Calculated properties

Ca2CN2F2 in P-3m1 was studied in revTPSS, where its volume equals 14.4 Å³/atom.